{"formula": "reaction Ir(EtCp)(cod)(g) + 26/5 N2H4(g) → Ir(s) + 52/5 HCN(g) + 13/2 H2(g) + 23/5 CH4(g)", "case": "cod: 1,5-cyclooctadiene", "xc": "CCSD(T) with measured sublimation enthalpies", "ΔH_rxn(298 K) [eV]": 3.90}
{"formula": "manganese replacing ruthenium at a Σ5 (210)[001] symmetrical tilt boundary in CsCl-structured RuAl", "case": "0.84 solute atoms per nm²", "xc": "PBEsol + Landauer transport", "remark": "the same calculation in r2SCAN missed its lab check on pure metals' clean boundaries; what a magnetic solute adds depends strongly on the functional; may not be converged", "ΔγGB (specific resistance change from the clean GB) [fΩ m²]": 0.16, "resistance-area product [fΩ m²]": 1.86, "1 − T̄ (T̄ = mean electron transmission probability) [%]": 71.3, "area-normalized Landauer conductance [×10¹⁵ S/m²]": 0.3838}
{"formula": "initially clean Mo(110) with 7.2 N atoms added per nm²", "case": "recoil ejection of MoN from the surface, kick along the outward normal to the group MoN as a whole with ligands that it shared with its neighbours, which has 10 Mo-Mo, 1 Mo-N and 2 N-Mo bonds to the surface and whose Mo lies 1.01 Å below the highest atom, 0.84 nm² cell at 0 K, one trajectory after a recoil of 16.71 eV, the departing fragment being the kicked atoms with any ligands that hung on them, less any that have broken away", "xc": "r2SCAN molecular dynamics", "peak retarding force on the leaving fragment [eV/Å]": 5.97, "elevation gain of the outgoing fragment where the pull-back force peaks [Å]": 0.69}
{"formula": "Al3Hf", "sg": "No. 139", "case": "free-standing 0.77 nm diameter [001] nanowire, D022 structure, 24 atoms per repeat, as Al18Hf6", "xc": "PBEsol on rescaled r2SCAN geometries", "remark": "not checked against measurements; partly reconstructed from the ideal cut", "energy per atom relative to the bulk crystal at 0 K [eV per atom]": 1.113, "excess energy normalized by the nominal surface area at 0 K [J/m2]": 2.01}
{"formula": "the gas-phase dissociative electron attachment e⁻ + SbH2(OtBu) → SbH(OtBu)⁻ + H", "xc": "CCSD(T)//ωB97X-D3(BJ)", "remark": "not checked against measurements", "minimum energy thermochemically required for the reaction at 0 K [eV]": 1.43}
{"formula": "Si(110) with adsorbed H covering the rest of the surface", "case": "band of the antisymmetric deformation of GeH3 bonded to Si (mixed with the antisymmetric deformation of GeH3 bonded to Ge; 2 modes per cell) at the reacting site after the step Ge2H6(g) → GeH3* + GeH3* (at two bonded surface atoms (bare Si and bare Ge)), 1.3 nm² cell", "xc": "rev-vdW-DF2", "remark": "the product may have lower forms", "harmonic freq. (intensity-weighted avg.) [cm^-1]": 854}
{"formula": "indium gallium oxide (amorphous, 3 In per 1 Ga)", "case": "O atom (bonded to 4 In; to 3 In without the defect; 3.65 Å from the defect) at an O vacancy (charge +2; the missing O was bonded to 3 In and 1 Ga; nearest metals In at 2.0 Å, In at 2.0 Å, Ga at 2.2 Å, In at 2.6 Å and Ga at 3.7 Å)", "xc": "LAK on r2SCAN geometries", "remark": "such values missed their lab check; a learned potential made the glass; the sign means little, as η is near 1", "¹⁷O NMR quadrupolar coupling parameter C_Q [MHz]": 1.60}
{"formula": "HF adsorbed on the Si-terminated Mo3Si(110) surface pre-covered by 8.9 F nm⁻²", "case": "1.35 nm² cell", "xc": "r2SCAN+rVV10//rev-vdW-DF2", "remark": "the same calculation in rev-vdW-DF2 missed its lab check on clean surfaces; the surface itself rearranges; it binds differently on the clean surface", "E_ads − E_ads(clean surface), positive if weaker [eV]": -0.75}
{"formula": "F/Cu(100) with 23.7 F atoms nm⁻² adsorbed on the originally clean surface", "case": "reaction 1/2 F2(g) → F(surface), 1.01 nm² cell", "xc": "r2SCAN+rVV10", "remark": "this method missed its lab check; a rebuilt layer, which a real surface needn't reach", "mean reaction energy between zero coverage and this coverage [eV]": -2.90, "average ΔE of reaction over the coverage range from 15.8 per nm² to the present coverage [eV]": -2.71}
{"formula": "Ba/Nb-codoped HfO2 in the antipolar Pbca phase, 6.25 cation% Ba and 12.5 cation% Nb", "case": "stress-free, one quasi-random Hf26Nb4Ba2O64 cell", "xc": "r2SCAN+rVV10", "remark": "not checked against measurements", "calculated energy gap (counting any defect levels) [eV]": 2.65}
{"formula": "amorphous phase of WO3", "case": "reaction W-O + H2O → W-OH + H-O of one molecule with one W-O bond, at one 1.83 Å bond picked as typical, with the attacked W bonded to 6 O, and the leaving O to 2 W at an angle of 112° to the bond", "xc": "r2SCAN+rVV10", "remark": "a learned potential made the glass; its cells are open ones, with large voids; the attacked bond doesn't fully break", "calculated electronic gap of the cell at k = 0 in the transition state (TS) [eV]": 2.33, "calculated band gap Eg of the simulation cell (Γ point, product) [eV]": 2.44}
{"formula": "V_Si near the interface of HfO2 over SiO2 on Si0.5Ge0.5(001) biaxially strained to Si", "case": "7.4 Å into the Si0.5Ge0.5 from interface 1, the upper (001) face of Si0.5Ge0.5 against SiO2, at a site bonded to 4 Si, Fermi level at the VBM of Si0.5Ge0.5, against Si", "xc": "DFT-HSE06", "remark": "one site in one model; the defect moves or rebonds away from this site; its rebonding leaves an atom further out short of a bond; not checked against measurements", "ΔHf (q = -2) [eV]": 3.36}
{"formula": "gallium zinc oxide (amorphous, 1 Ga per 2 Zn)", "case": "Zn atom (neighbours O at 1.87, 1.88 and 1.99 Å; nearest metal Zn at 2.84 Å; 2.83 Å from the defect) at an O vacancy (charge +2; the missing O was bonded to 2 Ga and 1 Zn; nearest metals Zn at 2.8 Å, Ga at 2.9 Å, Ga at 3.0 Å, Zn at 3.0 Å and Ga at 3.3 Å)", "xc": "HSE06 on r2SCAN geometries", "remark": "such values missed their lab check; a learned potential made the glass; includes a lasting rearrangement of the glass", "⁶⁷Zn quadrupolar coupling constant C_Q [MHz]": 52.8, "asymmetry parameter η of the electric field gradient tensor": 0.55}
{"formula": "uncovered Ge(100)-p(2×2) with buckled surface dimers", "case": "reaction AlMe2(OiPr) → AlMe(OiPr)* + Me* (dissociative adsorption), 1.28 nm² cell", "xc": "HSE06-D3(BJ)//r2SCAN+rVV10", "remark": "not checked against measurements", "adsorption energy prior to reaction, negative for binding [eV]": -2.14, "product energy referenced to the separated reactants [eV]": -2.18, "energy change from the separated reactants to the product, at the best site located [eV]": -2.50}
{"formula": "m-HfO2(001), bare and reconstructed, then with O replaced by 2 Cl at 2.8 per nm²", "case": "recoil ejection of HfCl from the surface, kick along the outward normal to the group HfCl as a whole with ligands that it shared with its neighbours, which has 5 Hf-O, 1 Hf-Cl and 1 Cl-Hf bonds to the surface and whose Hf lies 3.62 Å below the highest atom, 1.06 nm² cell at 0 K, one trajectory after a recoil of 25.31 eV", "xc": "r2SCAN molecular dynamics", "ΔE_pot at 244.41 fs [eV]": 16.33}
{"formula": "wurtzite BeO with Zn on 16.7% of the cation sites", "case": "stress-free, one quasi-random Be40Zn8O48 cell, uniform polarization reversal through the layered hexagonal structure", "xc": "DFT-PBEsol", "remark": "the same calculation in r2SCAN+rVV10 missed its lab check; real films switch at far lower fields", "forward intrinsic coercive field (maximum-slope estimate from the switching path) [MV/cm]": 42.9, "intrinsic Ec from the steepest slope of the path (backward) [MV/cm]": 43.7}
{"formula": "amorphous InGaZnO4 with 6.9 OH per nm²", "case": "band of the Ga-O stretch of O bonded to Ga and Mo (mixed with the Mo-O stretch of O bonded to Ga and Mo; one mode per cell) at the reacting site after the step O-MoO2Cl* + H2O → O-MoO2(OH)* + HCl (earlier: MoO2Cl2 binds at O-H and loses Cl as HCl), 1.2 nm² cell", "xc": "DFT-PBEsol", "remark": "one small patch, and a learned potential made the glass; the product may have lower forms", "d_avg of the bonds involved in the stretching mode [Å]": 1.841}
{"formula": "indium gallium oxide (amorphous, 2 In per 1 Ga)", "case": "O atom (bonded to 3 In and 1 Ga; 2.95 Å from the defect) at an O vacancy with one H 2.8 Å away (charge -1; as H on metal; the missing O was bonded to 2 In and 2 Ga; the metals nearest to the vacant site are In at 1.8 Å, Ga at 1.9 Å, In at 2.2 Å, Ga at 2.5 Å and Ga at 3.6 Å)", "xc": "LAK on r2SCAN geometries", "remark": "such values missed their lab check; a learned potential made the glass; metals trap two of the electrons, and in HSE06 such forms are almost never as stable as charge +1; includes a lasting rearrangement of the glass", "¹⁷O NMR quadrupolar coupling parameter C_Q [MHz]": 1.51}
{"formula": "α-cristobalite SiO2(101) at a hydroxyl coverage of 4.9 nm⁻² (one OH per silanol Si)", "case": "reaction O-H* + SiH2(NMe2)2 → O-SiH2(NMe2)* + HNMe2 (first ligand exchange), 1.63 nm² cell", "xc": "r2SCAN+rVV10", "remark": "other bonds change too; the saddle may be that of another motion", "zero-point correction to the activation barrier (from an intermediate) [eV]": -0.09, "ΔE_ZPE of the TS, referenced to infinitely separated reactants [eV]": 0.10}
{"formula": "N transport along the coincidence interface of Mo(110) with TaN(0001) of WC type, Ta-terminated", "case": "matched at 15:14 surface cells, rotated by 0.4°, TaN strained by 1.4% and -0.7%", "xc": "RPBE", "remark": "the same calculation in r2SCAN missed its lab check; an idealized interface", "Em(N_i) along [-111] [eV]": 2.28, "Em(N_i) along [1-12] [eV]": 2.28}
{"formula": "intermediate in the aqueous cleavage of the Si-N bond of Si(CH2SiH3)(OH)2-NHSiH3 (a cluster model of SiCN) by two HF", "case": "3 further explicit waters, etchant at 1 mol/L, its parts already together, associative path; at this point: adduct", "xc": "B3LYP-D4/C-PCM", "d(Si–N) for the bond to the leaving group [Å]": 2.105, "length of the new Si-F bond [Å]": 1.701, "∠(new ligand–central atom–leaving group) [degrees]": 174}
{"formula": "CoSi", "sg": "P213", "case": "interstitial Br, under 1 bar of Br2, if no compound forms", "xc": "PBEsol on rescaled r2SCAN geometries", "remark": "not checked against measurements; the small cell strains the interstitial, raising its energy", "common logarithm of the equilibrium Br-to-host atom ratio in solid solution at 100 °C": -143.5, "common logarithm of the equilibrium Br-to-host atom ratio in solid solution at 400 °C": -81.7, "common logarithm of the equilibrium Br-to-host atom ratio in solid solution at 800 °C": -53.0}
{"formula": "Pca2₁ HfO2 with 3.12% Be on cation sites, compensated by vacancies on 1.56% of O sites", "case": "(111) film at -2% biaxial strain, one quasi-random Hf31BeO63 cell, lowest unconstrained path found for polarization reversal in 32 formula units", "xc": "HSE06 on r2SCAN+rVV10 geometries", "remark": "not checked against measurements", "transition-state energy for polarization switching, relative to the initial polar state [meV per formula unit]": 36.4}
{"formula": "H2 adsorbed on the Al-terminated Al3Ta(110) surface pre-covered by 8.6 Cl nm⁻²", "case": "1.4 nm² cell", "xc": "rev-vdW-DF2", "remark": "the surface itself rearranges; the layer has a lower arrangement that the search missed; may include a further rebuilding of the surface", "total net Bader charge summed over the adsorbate atoms [e]": 0.00, "ΔΦ (after minus before adsorption) [eV]": 0.00, "maximum harmonic vibrational wavenumber of the adsorbate [cm^-1]": 4281}
{"formula": "gaseous Ag(PH3)", "case": "name: (phosphine)silver", "xc": "binary-encounter-Bethe (BEB) theory on G0W0 levels//ωB97X-D3(BJ)", "remark": "not checked against measurements", "total cross section for ionization by electron impact at 50 eV [Å²]": 11.5, "total cross section for ionization by electron impact at 70 eV [Å²]": 11.7, "total cross section for ionization by electron impact at 100 eV [Å²]": 11.2, "total cross section for ionization by electron impact at 200 eV [Å²]": 8.84, "total cross section for ionization by electron impact at 500 eV [Å²]": 5.26, "total cross section for ionization by electron impact at 1000 eV [Å²]": 3.21}
{"formula": "O3 adsorbed on GaAs(100)-(2×2), ending in As-S pairs", "case": "coverage 0.78 per nm², reacted: split into 3 × O (on As and Ga), 2 O-O bonds opened", "xc": "rev-vdW-DF2//r2SCAN+rVV10", "remark": "not checked against measurements; other products may be lower", "adsorption energy of the reacted state relative to the gas-phase molecule (negative if exothermic) [eV]": -6.95}
{"formula": "the gas-phase ligand exchange WO2Cl2 + Al(N(CH3)2)3 → WO2(N(CH3)2)Cl + Al(N(CH3)2)2Cl", "xc": "ωB97X-D3(BJ)", "reaction entropy ΔSr (298 K, 1 bar) [J/(mol K)]": 20.8, "ZPE correction to ΔH_rxn [kJ/mol]": 1.7}
{"formula": "B-O bond-breaking reaction in wet etching of borosilicate glass (modeled as a B(OH)2-OSi(OH)3 cluster) by aqueous HF", "case": "1 further explicit water, etchant at 1 mol/L, associative path", "xc": "ωB97M-V/SMD//B3LYP-D4", "remark": "this method missed its lab check; the change with temperature is unreliable", "overall free-energy barrier ΔG‡ (80 °C, largest climb from the reactants or any earlier minimum) [kJ/mol]": 75.8, "base-10 logarithm of the per-bond Eyring rate in s⁻¹ at 80 °C and an etchant concentration of 1 mol L⁻¹": 1.7}
{"formula": "porous methylated silica glass (SiCOH) containing two CH3 groups per three Si (modeled by Si27C18O45H54)", "case": "reaction Si-CH3 + HBr → Si-Br + CH4 of one molecule with one Si-CH3 bond, at one 1.84 Å bond picked as typical, with the attacked Si bonded to 3 O and 1 C, and the leaving C to 3 H and 1 Si at angles of 110°, 110° and 112° to the bond", "xc": "r2SCAN on r2SCAN+rVV10 geometries", "remark": "not checked against measurements; the glass is a bond-switching model", "relative energy ΔE of the reactant complex (free gas + empty glass = 0) [eV]": -0.16}
{"formula": "wurtzite AlN", "sg": "P63mc", "case": "B on Al's site next to Y on Al's site, charge -1, spin 1/2, about Cs symmetry, nucleus: N with 4 Al at 1.85 to 1.89 Å, 2.98 Å from the atom with the most spin", "xc": "DFT-HSE06", "¹⁴N principal hyperfine coupling constant (smallest in magnitude) [MHz]": 18.2, "intermediate-magnitude principal value of the ¹⁴N hyperfine tensor [MHz]": 18.3, "largest-magnitude principal component of the nitrogen-14 hyperfine interaction [MHz]": 23.8, "core contribution to A_iso(¹⁴N) [MHz]": -1.36}
{"formula": "Pca2₁ Hf0.5Zr0.5O2 with 6.25% Lu on cation sites, compensated by vacancies on 1.56% of O sites", "case": "(111) film at +2% biaxial strain, one quasi-random Hf15Zr15Lu2O63 cell, uniform polarization reversal with the polar and spacer layers swapping roles", "xc": "DFT-PBEsol", "remark": "not checked against measurements", "transition-state energy for polarization switching, relative to the initial polar state [meV per formula unit]": 28.2, "energy difference between the reversed and initial states at fixed dopant positions [meV per formula unit]": 6.6, "spontaneous polarization Ps (half the switched charge along c) [μC/cm2]": 44.1}
{"formula": "amorphous phase of In-Ga-Zn-O with 4:1:1 cation stoichiometry", "case": "O atom (bonded to 4 In; to 3 In without the defect; 3.93 Å from the defect) at an O vacancy (charge +2; the missing O was bonded to 3 In; nearest metals In at 2.3 Å, In at 2.4 Å, In at 2.8 Å, In at 3.6 Å and In at 3.6 Å)", "xc": "LAK on r2SCAN geometries", "remark": "such values missed their lab check; a learned potential made the glass; includes a lasting rearrangement of the glass", "¹⁷O NMR quadrupolar coupling parameter C_Q [MHz]": -1.18}